formula, symmetry, case, method, result, observed
Th2OCl, P4/nmm, -, r2SCAN+rVV10, density 8.75 g/cm³; cohesive energy 6.29 eV/atom; states at Fermi level 0.131 per eV per atom, -
RbVF3, R-3m, -, r2SCAN+U, density 4.16 g/cm³; energy above competing phases 33 meV/atom, -
inverse spinel Mg2TiO4, Imma, -, r2SCAN, density 3.56 g/cm³; energy above competing phases 26 meV/atom; cohesive energy 5.92 eV/atom, "Mg2TiO4 (cubic, Fd-3m): density 3520 kg/m³"
CoMnF6, P-1, -, r2SCAN+U, density 4.02 g/cm³, -
BaCaAuBi, F-43m, no spin, r2SCAN+rVV10, density 7.74 g/cm³; cohesive energy 3.62 eV/atom, -
Ho4OsZn3, P4/mmm, -, r2SCAN, density 10.22 g/cm³; energy above competing phases 0 meV/atom; states at Fermi level 0.48 per eV per atom, -
Heusler DyAg2In, -, -, PBE, density 9.55 g/cm³; energy above competing phases -38 meV/atom; states at Fermi level 0.36 per eV per atom, -
wurtz-kesterite Ag2CdSnS4, -, -, r2SCAN+rVV10, density 4.93 g/cm³; energy above competing phases 6 meV/atom; cohesive energy 3.37 eV/atom, "Ag2CdSnS4 (orthorhombic, Cmc21): density 4.9521 g/cm³ (X-ray density)"
Li2WTcO6, Pc, -, r2SCAN+U, density 6.40 g/cm³, -
NiCrF6, I4/m, -, r2SCAN+U, density 3.55 g/cm³; energy above competing phases 26 meV/atom, -
Sc5MnSi4, C2/m, -, PBE, density 3.59 g/cm³; energy above competing phases 58 meV/atom; cohesive energy 4.96 eV/atom; states at Fermi level 0.73 per eV per atom, -
TlAuCl4, I4/mcm, -, r2SCAN+rVV10, density 5.26 g/cm³; energy above competing phases 31 meV/atom; cohesive energy 2.67 eV/atom, -
Fe2SeS3, P2_1, -, r2SCAN, density 5.73 g/cm³; energy above competing phases 42 meV/atom; cohesive energy 3.88 eV/atom, -
CsAuF2, I4/mcm, -, r2SCAN, density 6.57 g/cm³; energy above competing phases 88 meV/atom; cohesive energy 3.31 eV/atom, -
SrCa3Si2O8, P-3m1, -, r2SCAN, density 3.20 g/cm³; cohesive energy 6.12 eV/atom, -
Fe2Cr2O3F6, R-3c, -, r2SCAN+U, density 4.00 g/cm³, -
CaMnO4, I4_1/amd, -, r2SCAN, density 3.26 g/cm³; energy above competing phases 41 meV/atom; cohesive energy 4.93 eV/atom; states at Fermi level 0.45 per eV per atom, -
Pd2AgSn6, Immm, -, r2SCAN, density 8.08 g/cm³; energy above competing phases 51 meV/atom; cohesive energy 3.58 eV/atom; states at Fermi level 0.38 per eV per atom, -
TaNiB, P-62m, -, PBE, density 12.49 g/cm³; energy above competing phases 67 meV/atom; cohesive energy 6.95 eV/atom; states at Fermi level 0.31 per eV per atom, -
(C4N2Cl4)(Cl2)2, P-1, -, r2SCAN+D4, density 2.00 g/cm³; energy above competing phases 138 meV/atom, -
NaBaTiNbO6, R3m, -, r2SCAN, density 5.19 g/cm³; energy above competing phases 19 meV/atom; cohesive energy 6.18 eV/atom, -
SrMnNiP2, P4/nmm, -, r2SCAN, density 4.78 g/cm³; energy above competing phases 0 meV/atom; cohesive energy 4.21 eV/atom; states at Fermi level 0.37 per eV per atom, -
cubic double perovskite Cs2BiInBr6, -, -, r2SCAN+rVV10, density 4.47 g/cm³; energy above competing phases 75 meV/atom; cohesive energy 2.90 eV/atom, -
RbAuS, Cmcm, -, rev-vdW-DF2, density 5.87 g/cm³; energy above competing phases -27 meV/atom, -